First-principles data

formula	case	theory	remark	oxygen-17 quadrupolar coupling C_Q [MHz]
amorphous InGaZnO4	O atom (bonded to 2 Ga and 1 Zn; 3.17 Å from the defect) at interstitial H (charge -1; as a hydroxyl; nearest metals Zn at 2.4 Å, Ga at 2.5 Å, Ga at 2.7 Å, Zn at 2.9 Å and Zn at 2.9 Å)	HSE06 on r2SCAN geometries	such values missed their lab check; a learned potential made the glass; it may ionize in a larger cell; metals trap two of the electrons, and in HSE06 such forms are almost never as stable as charge +1	-4.30